Calculated properties

1. unpassivated TiC(100) surface, etch step CH3F(g) → CH3 (on 1 Ti) + F (on 1 Ti) (CH3F breaking its C-F bond), 1.21 nm² cell: r2SCAN+rVV10 (remark: not checked against measurements) pre-reaction adsorption energy, negative for a bound state -0.47 eV, energy of the product relative to the separated reactants 0.34 eV, ΔE of the same dissociation (separated reactants → most stable product found, not necessarily bonded as written) -1.77 eV
2. ScF3(100) at its fivefold site, ligand transfer F* + Ga(CH3)3 → CH3* + GaF(CH3)2, which hands CH3 to a top Sc atom (originally bonded to 5 F), 1.62 nm² cell: HSE06-D3(BJ)//r2SCAN+rVV10 (remark: not checked against measurements) pre-reaction adsorption energy, negative for a bound state -1.28 eV, ΔE_rxn (separated reactants → separated products) 1.53 eV, ΔE_rxn (separated reactants → adsorbed products, before desorption) -0.25 eV, desorption energy of the volatile product 1.78 eV
3. ZnF2 (110), ligand transfer F* + SiCl(CH3)3 → Cl* + SiF(CH3)3, which hands Cl to a top Zn atom (originally bonded to 5 F), 1.65 nm² cell: HSE06-D3(BJ)//r2SCAN+rVV10 (remark: not checked against measurements) pre-reaction adsorption energy, negative for a bound state -1.03 eV, ΔE_rxn (separated reactants → separated products) -0.50 eV, ΔE_rxn (separated reactants → adsorbed products, before desorption) -1.14 eV, desorption energy of the volatile product 0.64 eV, ΔE_r between separated reactants and separated products, surface in its lowest-lying structure found -0.60 eV
4. β-Si3N4(0001) with 6.0 NH2 and 6.0 NH per nm², reaction N-SiBr3* + NH3 → N-SiBr2(NH2)* + HBr (co-reactant's ligand exchange; following N-H* + SiBr4 → N-SiBr3* + HBr; the grafted Si is bonded to one NH of the surface), 1.50 nm² cell: rev-vdW-DF2//r2SCAN+rVV10 (remark: not checked against measurements) adsorption energy prior to reaction (negative values indicate binding) -0.38 eV, ΔE_rxn (separated reactants → separated products) 0.30 eV, net energy change from isolated reactants to isolated products at the most favorable site examined 0.24 eV, energy of the adsorbed products relative to the separated reactants, prior to desorption -0.04 eV, E_des of the gas-phase product 0.34 eV
5. bare GaAs(110), reaction Sb(CH3)3(g) → Sb(CH3)2* + CH3* (dissociative adsorption; Sb(CH3)2 goes to the As atom and CH3 to the Ga atom) at two bonded surface atoms (bare Ga and bare As), 1.35 nm² cell: HSE06-D3(BJ)//r2SCAN+rVV10 (remark: not checked against measurements) adsorption energy prior to reaction, negative for binding -1.41 eV, E(product) − E(separated reactants) -1.71 eV
6. fluorinated (0001)-oriented alpha-phase Al2O3, fluorine areal density 10.2×10¹⁴ cm⁻², ligand transfer F* + AlCl(CH3)2 → CH3* + AlFCl(CH3), which hands CH3 to a top Al atom (originally bonded to 2 O and 2 F; already with 2 CH3 in place of as many F), 1.37 nm² cell: RPBE//r2SCAN+rVV10 (remark: not checked against measurements; the starting surface has a lower form) pre-reaction adsorption energy, negative for a bound state -0.56 eV, ΔE_rxn (separated reactants → adsorbed products, before desorption) 2.41 eV
7. (111) surface of germanium with every outermost atom terminated by a single hydrogen atom, etch step (*Ge)Si(OH)3 + HCl(g) → *GeH + SiCl(OH)3(g) (HCl breaking the last Si-Ge back bond), 1.25 nm² cell: r2SCAN+rVV10 (remark: not checked against measurements) pre-reaction adsorption energy (negative = favorable) -0.39 eV, ΔE (separated reactants → separated products) -0.62 eV, ΔE (separated reactants → adsorbed products) -0.91 eV, desorption energy E_des of the volatile product 0.28 eV
8. otherwise clean GaN(11-20), reaction N2H4(g) + H* → N2H3* + H2(g) (exchange with a surface group; the molecule's H atom bonds to the surface group's H atom, and the rest of the molecule stays on the surface) at a surface Ga atom, 1.14 nm² cell: HSE06-D3(BJ)//r2SCAN+rVV10 (remark: not checked against measurements) adsorption energy prior to reaction (negative values indicate binding) -2.02 eV, ΔE_rxn (separated reactants → separated products) -0.59 eV, energy of the adsorbed products relative to the separated reactants, prior to desorption -0.79 eV, E_des of the gas-phase product 0.20 eV